Simulation summary

SevenNet-0 (machine-learned potential) run on monoclinic AuAg₇InSn (space group Pm, No. 6), +0.8% uniaxial strain along [001] finished: E_strain = 0.190 meV per atom, uniaxial stress (tension positive) = 0.381 GPa
DFT-PBEsol run on wurtzite ZnS (space group P6₃mc, No. 186), -3% uniaxial strain along [11-20], other dimensions held finished: E_strain = 7.564 meV per atom, uniaxial stress (tension positive) = -4.022 GPa
MACE-MPA-0 (machine-learned potential) run on rhombohedral BiFe₂AlO₆ (space group R3, No. 146), -4.5% biaxial strain in the (0001) plane, other dimensions held finished: E_strain = 53.51 meV per atom, avg. in-plane stress (+ = tension) = -19.11 GPa
GFN1-xTB (tight binding) run on willemite-II Si₃N₄, -1% uniaxial strain along [001] finished: E_strain = 0.633 meV per atom, uniaxial stress (tension positive) = -1.924 GPa
DFT-PBEsol run on orthorhombic ordered Ge₀.₃₇₅Si₀.₆₂₅ (space group Cmm2, No. 35), +1.6% uniaxial strain along [010] finished: E_strain = 2.358 meV per atom, uniaxial stress (tension positive) = 2.237 GPa
PET-OMAD-S (machine-learned potential) run on monoclinic HfO₂ (space group C2/m, No. 12), +0.8% biaxial strain in the (100) plane finished: E_strain = 1.592 meV per atom, avg. in-plane stress (+ = tension) = 2.202 GPa
PET-OMAD-S (machine-learned potential) run on CsCl-type PdLi (space group Pm-3m, No. 221), +2% biaxial strain in the (001) plane finished: E_strain = 2.868 meV per atom, avg. in-plane stress (+ = tension) = 1.819 GPa
MACE-MPA-0 (machine-learned potential) run on rhombohedral Co₂Ni₃Si₁₀ (space group R-3m, No. 166), -1.6% biaxial strain in the (0001) plane finished: E_strain = 6.613 meV per atom, avg. in-plane stress (+ = tension) = -5.025 GPa
DFT-PBEsol run on monoclinic TaNb₂AsO₁₀ (space group Pm, No. 6), -3% uniaxial strain along [010] finished: E_strain = 8.385 meV per atom, uniaxial stress (tension positive) = -6.606 GPa
PET-OMat-S (machine-learned potential) run on tetragonal InH₂F (space group P4/mmm, No. 123), +1.5% uniaxial strain along [001] finished: E_strain = 2.276 meV per atom, uniaxial stress (tension positive) = 3.051 GPa
PET-MAD-S 1.6 (machine-learned potential) run on rhombohedral Pb₄Sn₃S₅Se₂ (space group R3m, No. 160), -1% biaxial strain in the (0001) plane finished: E_strain = 1.149 meV per atom, avg. in-plane stress (+ = tension) = -0.687 GPa
GFN1-xTB (tight binding) run on rock salt PbSe (space group Fm-3m, No. 225), -0.8% biaxial strain in the (001) plane finished: E_strain = 3.031 meV per atom, avg. in-plane stress (+ = tension) = -2.378 GPa
non-SCC DFTB (tight binding) run on orthorhombic tridymite (SiO₂) (space group C222₁, No. 20), +3% biaxial strain in the (100) plane finished: E_strain = 7.726 meV per atom, avg. in-plane stress (+ = tension) = 2.859 GPa
PET-OMAD-S+D3(BJ) (machine-learned potential) run on cubic InN, -1.5% biaxial strain in the (001) plane finished: E_strain = 2.961 meV per atom, avg. in-plane stress (+ = tension) = -2.098 GPa
MACE-MPA-0 (machine-learned potential) run on monoclinic LaY₂LuO₆ (space group Cm, No. 8), +0.75% biaxial strain in the (100) plane finished: E_strain = 1.311 meV per atom, avg. in-plane stress (+ = tension) = 1.900 GPa
PBE+D3(BJ) run on trigonal S (space group P3₁21, No. 152), +1.5% biaxial strain in the (0001) plane finished: E_strain = 0.350 meV per atom, avg. in-plane stress (+ = tension) = 0.242 GPa
SevenNet-0 (machine-learned potential) run on rhombohedral MnS (space group R-3m, No. 166), -3.6% biaxial strain in the (0001) plane, other dimensions held finished: E_strain = 20.24 meV per atom, avg. in-plane stress (+ = tension) = -5.667 GPa
GFN1-xTB (tight binding) run on orthorhombic ordered AlP₀.₂₅As₀.₇₅ (space group Amm2, No. 38), +1.5% biaxial strain in the (001) plane finished: E_strain = 2.356 meV per atom, avg. in-plane stress (+ = tension) = 1.142 GPa
GFN1-xTB (tight binding) run on tetragonal ordered AlP₀.₅As₀.₅ (space group P-4m2, No. 115), +1.2% biaxial strain in the (001) plane finished: E_strain = 1.748 meV per atom, avg. in-plane stress (+ = tension) = 1.065 GPa
SevenNet-0 (machine-learned potential) run on trigonal Co₂PdPtNi₂ (space group P3m1, No. 156), +1.6% uniaxial strain along [0001], other dimensions held finished: E_strain = 3.567 meV per atom, uniaxial stress (tension positive) = 5.549 GPa
PBE+D3 run on trigonal In₂GaN₂As (space group P3m1, No. 156), -1% uniaxial strain along [0001] finished: E_strain = 0.832 meV per atom, uniaxial stress (tension positive) = -1.451 GPa
DFT-PBEsol run on monoclinic In₆Se₇ (space group P2₁/m, No. 11), -2.25% biaxial strain in the (100) plane finished: E_strain = 5.842 meV per atom, avg. in-plane stress (+ = tension) = -1.649 GPa
PBE+D3 run on beta-NaS, +3% biaxial strain in the (11-20) plane finished: E_strain = 5.996 meV per atom, avg. in-plane stress (+ = tension) = 1.325 GPa
PET-OMAD-S (machine-learned potential) run on orthorhombic ordered Hf₀.₅Zr₀.₅O₂ (space group Pmmn, No. 59), +2% uniaxial strain along [010] finished: E_strain = 3.221 meV per atom, uniaxial stress (tension positive) = 4.755 GPa
PET-OMat-S (machine-learned potential) run on LaScAl2O6 (space group Imm2), +1% uniaxial strain along [001] finished: E_strain = 1.018 meV per atom, uniaxial stress (tension positive) = 3.074 GPa
RPBE+D3 run on tetragonal ordered Sn₀.₅Ge₀.₅C₇ (space group P-4m2, No. 115), -0.5% biaxial strain in the (001) plane finished: E_strain = 0.871 meV per atom, avg. in-plane stress (+ = tension) = -3.305 GPa
SevenNet-l3i5 (machine-learned potential) run on Ba2ZrPbO6 (space group P4/mmm), +2.4% biaxial strain in the (001) plane finished: E_strain = 14.36 meV per atom, avg. in-plane stress (+ = tension) = 5.742 GPa
MACE-MPA-0 (machine-learned potential) run on Ba3Sn2 (space group P43212), -0.5% uniaxial strain along [001] finished: E_strain = 0.123 meV per atom, uniaxial stress (tension positive) = -0.199 GPa
SevenNet-0 (machine-learned potential) run on orthorhombic Sc₅InN₆ (space group Cmmm, No. 65), +3% shear strain between [100] and [001] finished: E_strain = 3.766 meV per atom, shear component of the stress tensor = 3.431 GPa
PET-OMat-S (machine-learned potential) run on wurtzite CdO (space group P63mc), +3% biaxial strain in the (11-20) plane, other dimensions held finished: E_strain = 17.32 meV per atom, avg. in-plane stress (+ = tension) = 5.144 GPa
SevenNet-0 (machine-learned potential) run on rhombohedral ordered InAl₀.₅Ga₀.₅O₃ (space group R3, No. 146), -3% biaxial strain in the (0001) plane, other dimensions held finished: E_strain = 29.40 meV per atom, avg. in-plane stress (+ = tension) = -15.22 GPa
PET-OMAD-S (machine-learned potential) run on rhombohedral Zr₂CN (space group R-3m, No. 166), -0.75% uniaxial strain along [11-20] finished: E_strain = 0.751 meV per atom, uniaxial stress (tension positive) = -2.622 GPa